Calculated properties

HSE06-D3(BJ) on r2SCAN+rVV10 geometries gives free-standing monolayer h-BN with a 13-atom hole (the three rings about one B) whose 9 rim atoms each carry one H (in a periodic sheet of 92 atoms) a calculated gap between the filled and empty levels at Γ of 5.57 eV. r2SCAN+rVV10 gives one Se atom on free-standing monolayer h-BN with a four-atom hole (one B and its three neighbours) (where it lands) (remark: bonds of the sheet break open) a calculated Γ-point band gap (68-atom sheet supercell) of 3.35 eV. HSE06-D3(BJ) on r2SCAN+rVV10 geometries predicts that one fluorine atom on free-standing single-layer hexagonal BN containing a single nitrogen vacancy (the relaxed defect's two sides differ, and one is called the upper, where it lands from below) has a calculated Γ-point band gap (71-atom sheet supercell) of 4.98 eV.